First-principles data

Compound & System & Method & Remark & Bond dissociation energy at 0 K [eV] \\
\hline
dissociation of BaCl$_2$ into BaCl and Cl in the gas phase & - & r2SCAN-D4//ωB97X-D3(BJ) & not checked against measurements & 5.04 \\
OH + OH dissociation channel of the isolated H$_2$O$_2$ molecule & parent molecule: hydrogen peroxide & PBE0-D3(BJ)//ωB97X-D3(BJ) & not checked against measurements & 1.98 \\
dissociation of gaseous ZrCl$_4$(PH$_3$) into ZrCl$_4$ and PH$_3$ & - & B2GP-PLYP-D3(BJ)//ωB97X-D3(BJ) & not checked against measurements & 0.52 \\
dissociation of SnFI$_3$ into SnFI$_2$ and I in the gas phase & - & ωB97M-V//ωB97X-D3(BJ) & not checked against measurements & 2.25 \\
the gas-phase dissociation RuCp2 → RuCp + Cp & - & ωB97M-V//ωB97X-D3(BJ) & not checked against measurements & 5.85 \\
the gas-phase dissociation V(CF3)Cl3 → V(CF3)Cl2 + Cl & - & ωB97M-V//ωB97X-D3(BJ) & not checked against measurements & 3.14 \\
gas-phase dissociation Rh(NMe2)2 → Rh(NMe2) + NMe2 & - & PBE0-D3(BJ)//ωB97X-D3(BJ) & not checked against measurements & 2.60 \\
the gas-phase dissociation Nb(SiH3)F4 → Nb(SiH3)F3 + F & - & ωB97M-V//ωB97X-D3(BJ) & not checked against measurements & 5.18 \\
the gas-phase dissociation Ru(CO)4(NH3) → Ru(CO)3(NH3) + CO & - & r2SCAN-D4//ωB97X-D3(BJ) & not checked against measurements & 1.36 \\
gas-phase dissociation Co(MeCp)H → Co(MeCp) + H & - & ωB97M-V//ωB97X-D3(BJ) & not checked against measurements & 3.03 \\
dissociation of gaseous MoH(CO)$_3$ into MoH(CO)$_2$ and CO & - & r2SCAN-D4//ωB97X-D3(BJ) & not checked against measurements & 1.73 \\
the gas-phase dissociation AuMe(CNMe) → Au(CNMe) + CH3 & CNMe: methyl isocyanide & B2GP-PLYP-D3(BJ)//ωB97X-D3(BJ) & not checked against measurements & 3.50 \\
the gas-phase dissociation Te(SMe)2 → Te(SMe) + SMe & - & PBE0-D3(BJ)//ωB97X-D3(BJ) & not checked against measurements & 2.12 \\
dissociation of gaseous Pd(OH)$_2$ into Pd(OH) and OH & - & PBE0-D3(BJ)//ωB97X-D3(BJ) & not checked against measurements & 2.52 \\
the gas-phase dissociation Ni(CO)3(CNMe) → Ni(CO)2(CNMe) + CO & CNMe: methyl isocyanide & B2GP-PLYP-D3(BJ)//ωB97X-D3(BJ) & not checked against measurements & 1.66 \\
the gas-phase dissociation CoO2 → CoO + O & - & CCSD(T)//ωB97X-D3(BJ) & not checked against measurements; a ground state's spin is unsure & 3.28 \\
the gas-phase dissociation SeH(OtBu) → Se(OtBu) + H & - & CCSD(T)//ωB97X-D3(BJ) & not checked against measurements & 2.94 \\
gas-phase dissociation SiH3(NHMe) → SiH2(NHMe) + H & - & r2SCAN-D4//ωB97X-D3(BJ) & not checked against measurements & 3.60 \\
the gas-phase dissociation Ru(allyl)Br(CO)2 → RuBr(CO)2 + allyl & - & PBE0-D3(BJ)//ωB97X-D3(BJ) & not checked against measurements & 2.23 \\
dissociation of S$_2$F$_2$ into SSF and F in the gas phase & parent molecule: disulfur difluoride & r2SCAN-D4//ωB97X-D3(BJ) & not checked against measurements & 3.15 \\
dissociation of SiHBrI into SiBrI and H in the gas phase & - & B2GP-PLYP-D3(BJ)//ωB97X-D3(BJ) & not checked against measurements & 2.05 \\
dissociation of SnClBr into SnCl and Br in the gas phase & - & PBE0-D3(BJ)//ωB97X-D3(BJ) & not checked against measurements & 3.40 \\
the gas-phase dissociation FeCpH(CO) → FeH(CO) + Cp & - & PBE0-D3(BJ)//ωB97X-D3(BJ) & not checked against measurements & 2.98 \\
gas-phase dissociation Si(OMe)(OEt) → Si(OEt) + OCH3 & - & PBE0-D3(BJ)//ωB97X-D3(BJ) & not checked against measurements & 4.51 \\
gas-phase dissociation AlMe2(SiH3) → AlMe2 + SiH3 & - & ωB97M-V//ωB97X-D3(BJ) & not checked against measurements & 3.08 \\
the gas-phase dissociation TiCpF3 → TiCpF2 + F & - & PBE0-D3(BJ)//ωB97X-D3(BJ) & not checked against measurements & 5.18 \\
gas-phase dissociation 1-C6H12 → nPr + allyl & parent molecule: 1-hexene, allyl: allyl radical & ωB97M-V//ωB97X-D3(BJ) & not checked against measurements & 3.12 \\
dissociation of WF$_2$Cl into WF$_2$ and Cl in the gas phase & - & PBE0-D3(BJ)//ωB97X-D3(BJ) & not checked against measurements; a ground state's spin is unsure & 4.22 \\
gas-phase dissociation InMe2Cl → InMe2 + Cl & - & ωB97M-V//ωB97X-D3(BJ) & not checked against measurements & 4.36 \\
gas-phase dissociation Ru(acac)2(CO)2 → Ru(acac)2(CO) + CO & acac: acetylacetonato & ωB97M-V//ωB97X-D3(BJ) & not checked against measurements & 1.60 \\
dissociation of SbHCl$_2$ into SbHCl and Cl in the gas phase & - & PBE0-D3(BJ)//ωB97X-D3(BJ) & not checked against measurements & 3.29 \\
dissociation of WI$_2$ into WI and I in the gas phase & - & r2SCAN-D4//ωB97X-D3(BJ) & not checked against measurements & 3.21 \\